Calculated properties

Formula & Space group & Case & Method & Remark & Result \\
\hline
YScZn$_6$ & P4/mmm, tetragonal & substitutional Ga on the Zn site (Ga$_{\mathrm{Zn}}$) (next to 8 Zn), 1 in 24 & r²SCAN & - & lattice parameter along the a axis 4.554 angstrom; unit-cell edge length c 6.451 angstrom; mean distance between the dopant and its 8 nearest neighbours 2.773 angstrom; relative change in volume per atom 0.297 % \\
Ta3MnSe8 & Imm2 & Bi substituting for Se (site 4 of 4), 1 in 16 & r2SCAN+rVV10 & not the ground state & lattice parameter along the a axis 3.499 angstrom; length of lattice vector b 25.41 angstrom; unit-cell edge length c 6.038 angstrom; mean distance between the dopant and its 3 nearest neighbours 3.003 angstrom; relative change in volume per atom 2.579 % \\
Na$_4$HF$_3$ & Pm$\bar{3}$m, cubic & substitutional Ca on the Na site (Ca$_{\mathrm{Na}}$) (next to 4 F and 2 H), 1 in 16 & r²SCAN & - & lattice parameter along the a axis 4.717 angstrom; relative change in volume per atom 5.686 % \\
Hf$_2$Ni$_3$Cu$_4$ & C2/m, monoclinic & - & r²SCAN & - & lattice parameter along the a axis 4.735 angstrom; length of lattice vector b 8.168 angstrom; unit-cell edge length c 6.287 angstrom; crystal density 11.17 g/cm3; mean nearest-neighbor separation 2.485 angstrom; conventional unit cell angle β 105.7 degrees \\
BaW4O12 & Im-3m & P substituting for O, 1 in 24 & r²SCAN & - & lattice parameter along the a axis 7.771 angstrom; mean distance between the dopant and its 2 nearest neighbours 2.340 angstrom; relative change in volume per atom 1.893 % \\
In$_3$Ga$_2$As$_4$Sb & R3m, rhombohedral & - & r²SCAN & - & lattice parameter along the a axis 4.258 angstrom; unit-cell edge length c 52.48 angstrom; crystal density 5.472 g/cm3; mean nearest-neighbor separation 2.557 angstrom; minimum distance between any two atoms 2.453 angstrom \\
α-GeSe & Pnma, orthorhombic & substitutional Cu on the Ge site (Cu$_{\mathrm{Ge}}$), 1 in 16 & r2SCAN+rVV10 & - & lattice parameter along the a axis 11.03 angstrom; length of lattice vector b 3.786 angstrom; unit-cell edge length c 4.549 angstrom; mean distance between the dopant and its 3 nearest neighbours 2.318 angstrom; relative change in volume per atom -0.181 % \\
NaLa2NbO6 & R3 & - & HSE & - & lattice parameter along the a axis 5.843 angstrom; unit-cell edge length c 14.50 angstrom \\
MgPd$_3$O$_6$ & Cmmm, orthorhombic & substitutional Cu on the Pd site (Cu$_{\mathrm{Pd}}$) (6-fold site), 1 in 12 & r²SCAN & - & lattice parameter along the a axis 7.101 angstrom; length of lattice vector b 9.887 angstrom; unit-cell edge length c 3.097 angstrom; mean distance between the dopant and its 6 nearest neighbours 1.990 angstrom; relative change in volume per atom -0.812 % \\
La$_5$YAs$_6$ & C2/m, monoclinic & - & r²SCAN & - & lattice parameter along the a axis 7.522 angstrom; length of lattice vector b 13.03 angstrom; unit-cell edge length c 7.521 angstrom; crystal density 5.893 g/cm3; mean nearest-neighbor separation 3.034 angstrom; conventional unit cell angle β 109.5 degrees \\
AgAl4 & I4/mmm & Cd substituting for Ag, 1 in 5 & r²SCAN & - & lattice parameter along the a axis 2.863 angstrom; unit-cell edge length c 19.99 angstrom; mean distance between the dopant and its 12 nearest neighbours 2.894 angstrom; relative change in volume per atom 1.431 % \\
Sr$_9$Sn$_3$O$_2$ & P$\bar{3}$m1, trigonal & substitutional Ca on the Sr site (Ca$_{\mathrm{Sr}}$) (14-fold site), 3.7% Ca & HSE & - & lattice parameter along the a axis 7.379 angstrom; unit-cell edge length c 9.047 angstrom; mean distance between the dopant and its 2 nearest neighbours 2.458 angstrom; relative change in volume per atom -0.572 % \\